First-principles data

a collision-limit estimate on CCSD(T)//PBE0-D3(BJ) predicts that the gas-phase reaction VI3 → VI2 + I (remark: not checked against measurements; the program warned about an electronic state) has a log10 of an upper bound on the high-pressure rate constant in s⁻¹ (200 °C) of -7.0, a log10 of an upper bound on the high-pressure rate constant in s⁻¹ (300 °C) of -3.0 and a log10 of an upper bound on the high-pressure rate constant in s⁻¹ (400 °C) of -0.2.
scalar-relativistic r²SCAN predicts that a free pair of neutral arsenic and bromine atoms (lowest electronic state found, head-on collision, by centre-of-mass energy) (remark: not checked against measurements) has a distance of closest approach (at 1000 eV) of 0.609 Å and a distance of closest approach (at 3000 eV) of 0.4231 Å.
r²SCAN+rVV10 gives acetylacetone (enol) adsorbed on bare Ge(100), with buckled dimers (p(2×2)) (coverage 0.78 per nm², intact) a deformation energy of the surface of 0.52 eV, a deformation energy of the adsorbate of 2.59 eV, an interaction energy of the deformed adsorbate and surface of -4.36 eV and a nonlocal dispersion term of the adsorption energy of -0.40 eV.
r²SCAN ΔSCF on r²SCAN+rVV10 geometries predicts that a surface Zr atom (bonded to 6 O and H, and to Si of the adsorbate; 1.3 Å below the adsorbate-free surface's top heavy atom) beside reacted Si2H6 (split into SiH3 (on O) and SiH3 (on Zr)) on pristine monoclinic ZrO$_{2}$(-111) (coverage 0.75 per nm²) (remark: its lab check passed, but had no case like this; other products may be lower; less sure, as electrons probably drifted into a level that the hole pulls down; less sure for a transition metal in a compound) has a core-level Zr 3d5/2 binding-energy shift (relative to the substrate's own line) of -0.02 eV and a final-state (screening) part of the Zr 3d5/2 shift (relative to the substrate's own line) of -0.07 eV.